Computed values

compound & case & functional & electron work function [eV] \\
\hline
PrSn3 & slab cut parallel to the (111) plane, thickness ≈ 8 Å, Pb substituted for the outermost Sn & DFT (PBEsol) & 3.8 \\